Calculated properties

CCl₂Eu₂N₂ in C2/m, monoclinic
functional: hybrid DFT (HSE06)
theoretical smallest direct band-gap energy Eg,dir: 3.20 eV

As₂CrO₈Ra in C2/m, monoclinic
functional: r2SCAN+U
magnitude of the spin contribution to the chromium magnetic moment in the presence of SOC: 1.73 μB

Dy₂HfS₅ in Pnma, orthorhombic
functional: DFT (r2SCAN)
electron band mass: 0.71 m0

LiCuP2O6 in C2/c
functional: DFT (r2SCAN)
Cu quadrupolar coupling magnitude: 45.5 MHz
highest pure quadrupole resonance frequency of copper: 24.9 MHz
electric field gradient Vzz at P: -7.57 ×10²¹ V/m²
quadrupole asymmetry parameter for phosphorus: 0.49

O₉TiV₃ in Cc, monoclinic
functional: r2SCAN+U
stiffness matrix element C46: 1.1 GPa

MgS₄Y₈ in I4/m, tetragonal
functional: r2SCAN+rVV10
4d-projected electron count per Y site in the occupied bands: 2.1
occupied Y 4d band centre relative to EF: -1.93 eV
3p-projected electron count per S site in the occupied bands: 4.6
occupied S 3p band centre relative to EF: -5.02 eV

La3Ag2Ga in P4/mmm
functional: DFT (r2SCAN)
real part of the dielectric function at 633 nm: -5.6
imaginary part of the relative permittivity at 633 nm: 15

NiO₈Pt₃ in R3̄m, rhombohedral
functional: r2SCAN+rVV10 shifted to the HSE06 gap
theoretical energy difference ΔE (absorption onset minus band gap): 0.08 eV
optical absorption edge at 10 μm⁻¹ (direct transitions only): 2.30 eV
direct optical absorption coefficient α at λ = 589 nm: 2.5 per μm
photovoltaic efficiency limit of a 0.5 μm film from direct optical transitions: 22.5 %

FrTe₃YZn in Cmcm, orthorhombic
functional: r2SCAN+rVV10
E_above_hull: 0.0 meV atom⁻¹
density ρ: 5.78 g cm⁻³
DFT+SOC formation energy: -1.285 eV/atom

CeN₄Na₂W in Pmn2₁, orthorhombic
functional: DFT (r2SCAN)
mean Na Bader volume: 8.9 Å3
mean Ce Bader volume: 19.3 Å3
mean W Bader volume: 12.9 Å3
mean N Bader volume: 19.4 Å3

IrMg₂O₈Pt in Cmmm, orthorhombic
functional: DFT (r2SCAN)
stiffness matrix element C11: 370 GPa
stiffness matrix element C12: 37.1 GPa
stiffness matrix element C13: 95.0 GPa
stiffness matrix element C22: 241 GPa
stiffness matrix element C23: 103 GPa
stiffness matrix element C33: 399 GPa

AuNbNi in C2/m, monoclinic
functional: DFT (r2SCAN)
interband imaginary permittivity ε″ at 0.5 eV: 36
interband imaginary permittivity ε″ at 0.75 eV: 33
interband imaginary permittivity ε″ at 1 eV: 32
interband imaginary permittivity ε″ at 1.25 eV: 32
interband imaginary permittivity ε″ at 1.5 eV: 29
interband imaginary permittivity ε″ at 2 eV: 25

K2AgPaSe4 in P2/m
functional: r2SCAN+rVV10
E_above_hull: 40 meV atom⁻¹
cohesion energy: 4.12 eV/atom
density ρ: 5.45 g cm⁻³
DFT+SOC formation energy: -1.288 eV/atom

Pb₄Pt in P4/nbm, tetragonal
functional: DFT (r2SCAN)
mean Bader effective charge QB of Pt: -0.99 e
mean Bader effective charge QB of Pb: 0.25 e

Ba₂CaCrN₄ in Pmmn, orthorhombic
functional: DFT (r2SCAN)
electron band mass: 0.99 m0

Br₅NbRb₂S in I4mm, tetragonal
functional: hybrid DFT (HSE06)
theoretical smallest direct band-gap energy Eg,dir: 2.20 eV
bandgap calculated with spin–orbit coupling (SOC): 2.09 eV